Simulation summary

At the r2SCAN+rVV10 with dielectric-dependent hybrid r2SCAN band edges level, F-43m BeSe(110) on F-43m CuCl(110) (remark: not checked against measurements) shows an Ev(BeSe) - Ev(CuCl) of -0.13 eV and an Ec(BeSe) - Ec(CuCl) of 0.73 eV.